Simulation summary

cubic Rb2PtH6 (space group Fm-3m) was studied in DD-r2SCANH with spin-orbit coupling, where its calculated energy gap equals 6.63 eV.
a crystal of germanium grown at 900 °C with gallium impurities at a density of 10^20.22 cm⁻³ was studied in VASP (PBEsol with hybrid band edges), where its log10 of the p-type carrier density in 1/cm³ equals 20.22, its log10 of the compensating charge density in e/cm³ equals 14.1 and its dopant supersaturation equals -0.333 eV.
Ca2(BF4)F3 (space group C2/m) was studied in r2SCAN+rVV10, where its formation energy per atom equals -3.77 eV per atom.
Within VASP (PBEsol with hybrid band edges), CdTe:P,S ([P] = 10^17 cm⁻³, [S] = 10^17.5 cm⁻³) grown at 900 °C with anion share 0.1 is found to have a log10 of the p-type carrier density in 1/cm³ of 16.79, a log10 of the compensating charge density in e/cm³ of 16.56 and a dopant supersaturation of -0.757 eV.
Within DFT-r2SCAN, monoclinic NaEr(PO4)F (space group C2/m) (remark: 4f levels left out) is found to have a calculated energy gap of 6.49 eV.
NpCdSn2 (space group P4/mmm) was studied in DFT-r2SCAN, where its total magnetic moment per atom equals 0.00 μB per atom.
cubic CaPdBi (space group F-43m) was studied in r2SCAN+rVV10, where its total magnetic moment per atom equals 0.00 μB per atom.
Si: the Si(001) surface with 2 Ge, 1 Sb and 1 Si added, structure 77877e was studied in our DFT code (PBEsol), where its total energy change from the initial state equals -1.10 eV.
Within DFT-r2SCAN, a (112)-oriented surface of tetragonal SrPd2As2 (space group I4/mmm) is found to have a work function φ of 3.89 eV.
hexagonal Sc5Ga3 (space group P63/mcm) was studied in DFT-PBE, where its total magnetic moment per atom equals 0.00 μB per atom.
Within an estimate of Eu²⁺'s light (r2SCAN+U ΔSCF and a learned potential's force constants, scaled to measurement), cubic K4Ca(CN2)3 (space group Im-3m) is found to have an estimated E_em(Eu²⁺, 5d → 4f) of 2.63 eV.
Within HSE06, with the vacuum from r2SCAN+rVV10, a (001)-oriented surface of tetragonal ThOTe (thorium oxide telluride) (space group P4/nmm) is found to have a HSE06-calculated ionization energy (IE) of 5.73 eV and an EA (HSE06) of 4.84 eV.
Within DFT-r2SCAN, rhombohedral BaSc2Cu7 (space group R-3m) is found to have an atomic volume of 19.2 Å³ per atom.
Within DFT-r2SCAN, monoclinic SrAl2GeO6 (space group P21) is found to have a total magnetic moment per atom of 0.00 μB per atom.
Within DFT-r2SCAN, monoclinic Ta3S2 (space group P2/c) is found to have a bulk modulus of 114 GPa, a shear modulus of elasticity of 67 GPa and an elastic modulus of 168 GPa.
Within VASP (PBE+U), the Ca center in a 400 nm layer of Ga20In16N36 doped at 4·10¹⁷ cm⁻³ is found to have a defect level above the VBM of 0.4694 eV, a decimal logarithm of the non-radiative Shockley–Read–Hall lifetime of -5.68 s, a voltage at open circuit of 1.45 V and a η_PV of 17.7 %.
Within DFT-r2SCAN, hexagonal CoNiP (space group P-62m) is found to have a formation energy per atom of -0.51 eV per atom.
tetragonal Ti2Sb (space group I4/mmm) was studied in DFT-r2SCAN, where its crystal density equals 6.31 g/cm3, its formation energy ΔE_cp relative to the most competing phases equals -29 meV/atom, its energy of cohesion equals 4.50 eV per atom and its DOS at E_F equals 0.72 per eV per atom.
tetragonal BaNiSn3 (space group I4mm) was studied in r2SCAN+rVV10, where its atomic volume equals 25.2 Å³ per atom.
hexagonal PrPtP (space group P-6m2) was studied in DFT-r2SCAN (remark: 4f levels left out), where its calculated energy gap equals 0.00 eV.
Within our DFT code (r2SCAN), SnS, doped with 10^20 cm⁻³ K, grown at 700 °C with anion share 1 (remark: in holes, at the solubility limit) is found to have a log10 of the doping limit per cubic centimeter of 20.43.
cubic LiPtInSn (space group F-43m) was studied in r2SCAN+rVV10, where its calculated energy gap equals 0.00 eV.
Within HSE (33% exact exchange) defect energies in mass action, AlAs with 45% GaAs, doped with 10^19.55 cm⁻³ Be, grown at 900 °C with anion share 0.7 is found to have a log10 of the p-type carrier density in 1/cm³ of 19.53 and a dopant supersaturation of -0.0147 eV.
Within our DFT code (LDA), the Ir–Si(110) junction with interfacial arsenic is found to have a log10 of the density of states at midgap of 14.38 per eV and cm², an interfacial separation energy of 1.87 J m-2 and a pinning factor S of -0.019.
rock salt silver monobromide was studied in DFT-r2SCAN, where its total magnetic moment per atom equals 0.00 μB per atom.
Within r2SCAN+rVV10, a (100)-oriented surface of orthorhombic SnSiS3 (space group Pnma) (remark: perhaps lowered by a distortion) is found to have a surface energy of 0.29 J m-2.
LiNb2Se4 (space group Pnnm) was studied in DFT-r2SCAN, where its atomic volume equals 20.6 Å³ per atom.
Within DFT-r2SCAN, a (10-3)-oriented surface of monoclinic Ra2Pd3Tl (space group Cm) is found to have a surface energy of 0.57 J m-2.
Within DFT-r2SCAN, the (11-20) surface of Nd4HfTi3O14 (space group R-3m) is found to have a surface energy of 1.25 J m-2.
trigonal NaSrErF6 (space group P3) was studied in DFT-r2SCAN, where its atomic volume equals 12.8 Å³ per atom.
Within DFT-r2SCAN, perovskite CsCaH3 (space group Pm-3m) is found to have a hydrogenic donor ionization energy E_D of 124.43 meV, an a_B* of a hydrogen-like donor of 7.0 Å and an ε_static (point-charge screening) of 8.3.
Cu–0.185 at.% In alloy (57 nm grain size, Σ5(310) GBs) was studied in PBE segregation energy in McLean's isotherm, where its solute concentration in the grain interior equals 0.000 at%.